## TaNb4P5 (space group R-3m), at 6 GPa
r2SCAN results
length of lattice vector a: 3.549 Å
c: 43.18 Å
crystal density: 7.481 g/cm³
average distance from each atom to its closest neighbor: 2.495 Å
average P-site bond length (6 nearest neighbors): 2.504 Å

## CoNiV$_2$Sb$_4$ (space group #164)
r2SCAN results
length of lattice vector a: 3.752 Å
c: 11.94 Å
crystal density: 8.061 g/cm³
average distance from each atom to its closest neighbor: 2.586 Å